trigonal Pt2Ir(10-10) surface (P-3m1, No. 164) (16.7 Å thick film) was studied in r2SCAN+SOC, where its surface energy γ equals 2.05 J/m2.
cubic InPtZr(110) surface (F-43m, No. 216) (11.2 Å thick film) was studied in DFT (PBEsol), where its surface energy γ equals 1.51 J/m2.
rhombohedral HgCaBr2(11-20) surface (R-3m, No. 166) (18.7 Å thick film) was studied in HSE12s+SOC (remark: doubtful: it includes the strain energy of another functional's geometry), where its surface energy γ equals 0.25 J/m2.
Within r2SCAN+D3(BJ)+SOC, monoclinic InHg2AgS4(010) surface (Cm, No. 8) (4.1 Å thick film) (remark: doubtful: it includes the strain energy of another functional's geometry) is found to have a surface energy γ of 0.35 J/m2.
hexagonal InRuMg2(0001) surface (P63/mmc, No. 194) (8.3 Å thick film) was studied in rMS-RPBEl, where its surface energy γ equals 0.93 J/m2.
rhombohedral Pd2Cr2C(10-11) surface (R-3m, No. 166) (4.8 Å thick film) was studied in HSEsol (remark: doubtful: it includes the strain energy of another functional's geometry), where its surface energy γ equals 0.98 J/m2.
Within HSE06 hybrid DFT, the (100) surface of SrZn2Ge2 (P4/nmm) (6.5 Å film) (remark: doubtful: it includes the strain energy of another functional's geometry) is found to have a surface energy γ of 0.79 J/m2.
tetragonal Al2Cu2Ag(100) surface (P4/mbm, No. 127) (10.7 Å thick film) was studied in DFT-LDA (remark: doubtful: it includes the strain energy of another functional's geometry), where its surface energy γ equals 1.61 J/m2.
The (11-20) surface of Ti4GeC2Bi (P-6m2) (4.7 Å film) was studied in PET-OMat-S (machine-learned potential), where its surface energy γ equals 1.73 J/m2.
Within r2SCAN meta-GGA, tetragonal AuO(110) surface (I41/a, No. 88) (9.6 Å thick film) is found to have a surface energy γ of 0.93 J/m2.
The (10-11) surface of Hf2S (P63/mmc) (11.2 Å film) was studied in vdW-DF-cx (remark: doubtful: it includes the strain energy of another functional's geometry), where its surface energy γ equals 2.30 J/m2.
Within HSEsol, tetragonal CuAuNi2(110) surface (P4mm, No. 99) (7.7 Å thick film) (remark: doubtful: it includes the strain energy of another functional's geometry) is found to have a surface energy γ of 1.12 J/m2.
tetragonal SnInCu2Pd2(100) surface (I4mm, No. 107) (3.8 Å thick film) was studied in DFT (PBEsol), where its surface energy γ equals 1.24 J/m2.
cubic Al2Mo3C(001) surface (P4132, No. 213) (3.4 Å thick film) was studied in DFT (PBEsol), where its surface energy γ equals 2.73 J/m2.
Within SCAN+rVV10, the (110) surface of WAgCu (I4mm) (13.5 Å film) (remark: doubtful: it includes the strain energy of another functional's geometry) is found to have a surface energy γ of 2.26 J/m2.
Within DFT (PBEsol), hexagonal PtRhLa2P2(11-20) surface (P-6m2, No. 187) (6.2 Å thick film) is found to have a surface energy γ of 1.47 J/m2.
Within PET-OMat-S (machine-learned potential), tetragonal Ni2HfB2(100) surface (I4/mmm, No. 139) (6.8 Å thick film) is found to have a surface energy γ of 2.74 J/m2.
Within GAM, the (101) surface of Ti4CuGa5 (P4/m) (13.1 Å film) (remark: doubtful: it includes the strain energy of another functional's geometry) is found to have a surface energy γ of 2.43 J/m2.
The (100) surface of ThAu2Si2 (I4/mmm) (4.3 Å film) was studied in HSE06 hybrid DFT (remark: doubtful: it includes the strain energy of another functional's geometry), where its surface energy γ equals 1.20 J/m2.
Within r2SCAN meta-GGA, tetragonal Ag2TiHf(110) surface (P4mm, No. 99) (4.7 Å thick film) is found to have a surface energy γ of 1.65 J/m2.
Within DFT (PBEsol), tetragonal Al5CuCo2Ru2(110) surface (P4/mmm, No. 123) (6.3 Å thick film) is found to have a surface energy γ of 2.17 J/m2.
The (0001) surface of Ga3Bi (P63/mmc) (9.2 Å film) was studied in DFT-LDA (remark: doubtful: it includes the strain energy of another functional's geometry), where its surface energy γ equals 0.53 J/m2.
Within DFT-LDA, monoclinic Au2Y3Ge4(110) surface (C2/m, No. 12) (8.0 Å thick film) (remark: doubtful: it includes the strain energy of another functional's geometry) is found to have a surface energy γ of 1.12 J/m2.
Within PET-OMAD-S (machine-learned potential), monoclinic Au4Pd3Sc2(001) surface (C2/m, No. 12) (8.0 Å thick film) is found to have a surface energy γ of 1.61 J/m2.